First-principles data

We ran ωB97M-V/SMD//B3LYP-D4 on the aqueous cleavage of the Si-N bond of Si(NH2)2F-NHSiH3 (a cluster model of silicon nitride) by acid hydrolysis with H3O⁺ (4 further explicit waters, etchant at 1 mol/L, associative path) (remark: this method missed its lab check; a structure keeps a stray imaginary mode) and found that its Gibbs free energy change from the separated reactants to the second intermediate, an adduct, at 25 °C is -22.6 kJ/mol.
We ran r2SCAN+rVV10 on a single Ru adatom on a (1×1) Ir bilayer on Ru(0001) (remark: this method missed its lab check on metal adatoms; the program warned about an electronic state; functionals disagree on its spin; the added element's arrangement is assumed) and found that its adsorption energy relative to the free atom (negative = bound) is -5.254 eV.
When rock salt Al0.83Sc0.17N with Y on 12.5% of the cation sites (stress-free, one quasi-random Al34Sc8Y6N48 cell) is calculated with r2SCAN (remark: the same calculation in r2SCAN+rVV10 missed its lab check), the energy relative to the wurtzite phase is 267.4 meV per formula unit.
When an unsupported 4-cation-layer (010) slab cleaved from ferroelectric o-HfO2 (Pca21) (polar axis c, with 2 H2O taken up on each face per 26 Å² cell) is calculated with r2SCAN+rVV10 (remark: not checked against measurements; sensitive to the arrangement of H; the k-mesh can miss a band edge), the ionisation potential averaged over the two faces is 7.27 eV, the χ (mean of both faces) is 2.21 eV and the theoretical E_gap (counting any surface states) is 5.06 eV.
When the splitting of surface-bound HI into adsorbed hydrogen and iodine atoms on Co/Si-terminated CoSi(100) is calculated with RPBE//rev-vdW-DF2 (remark: the saddle is mainly another motion than the bond's breaking), the ETS − EIS, with the adsorbed reactant as initial state is 0.10 eV and the transition-state energy referenced to the vapour-phase reactant is -0.15 eV.
When the vacancy-P pair (Vac_O–P_Si) in alpha-quartz SiO2 (net spin 1 μB at charge +2 and 0 μB at charge +1, in a metastable form at charge +1) is calculated with HSE06 (remark: such values missed their lab check), the full width at half maximum of the emission band at 0 K for electron capture at charge +2 is 0.84 eV.
We ran HSE06 on r2SCAN geometries on an O atom (bonded to 3 Ga; 2.90 Å from the defect) at an O vacancy holding two H (charge +2; as one H on metal and a hydroxyl; the missing O was bonded to 1 Ga and 3 Zn; nearest metals Ga at 1.8 Å, Zn at 2.1 Å, Zn at 2.3 Å, Zn at 2.8 Å and Zn at 3.3 Å) in non-crystalline In–Ga–Zn oxide with [In]:[Ga]:[Zn] = 1:3:6 (remark: such values missed their lab check; a learned potential made the glass; the structure isn't a minimum in HSE06) and found that its ¹⁷O quadrupolar coupling constant C_Q is 5.73 MHz.
When the reaction AlMe3 → AlMe2* + Me* (dissociative adsorption) on bare Si(100), with buckled dimers (p(2×2)) (1.18 nm² cell) is calculated with HSE06-D3(BJ)//r2SCAN+rVV10 (remark: not checked against measurements), the energy change on forming the product from the separated reactants is -2.85 eV and the reaction energy (from the separated reactants to the product, at the best site found) is -2.89 eV.
We ran LDA on wurtzite ZnO with Li on 25% of the cation sites and Ga on 25% of the cation sites (stress-free, one quasi-random Zn24Li12Ga12O48 cell) (remark: not checked against measurements) and found that its static dielectric constant perpendicular to c at fixed strain is 9.13 and its static dielectric constant parallel to c at constant strain, ε∥^S is 9.74.
We ran RPBE//rev-vdW-DF2 on AlHI* → AlH* + I* on Al/Rh-terminated RhAl(110) (remark: a bond is so stretched that an adsorbate may be little more than its pieces) and found that its ETS − EIS, with the adsorbed reactant as initial state is 0.79 eV.
When an In atom (neighbours O at 2.10, 2.21, 2.27, 2.27, 2.27 and 2.43 Å; H at 2.31 Å; nearest metal Zn at 3.01 Å; 2.31 Å from the defect) at an O vacancy holding one H (charge 0; as H on metal; the missing O was bonded to 2 In and 1 Zn; nearest metals In at 1.8 Å, In at 1.9 Å, Zn at 2.2 Å, Zn at 2.5 Å and In at 3.5 Å) in underdense amorphous InGaZnO4 of density 5.24 g/cm³ is calculated with r2SCAN (remark: not checked against measurements; a learned potential made the glass; this method's Ga and In couplings were 30 to 70% too small in two measured radicals; the isotropic part lacks core polarization; this form is never the stable one in HSE06), the ¹¹⁵In hyperfine tensor average (Axx + Ayy + Azz)/3 is 173 MHz, the weakest principal hyperfine coupling to the indium-115 nucleus is 170 MHz, the middle eigenvalue of the In-115 hyperfine matrix (ordered by magnitude) is 170 MHz and the ¹¹⁵In A-tensor principal value (largest by absolute value) is 179 MHz.
We ran RPBE + defect scattering theory on Zr on Al's site in Al (Fm-3m) and found that its Δρ0/c in the dilute limit is 5.89 μΩ cm per at.%.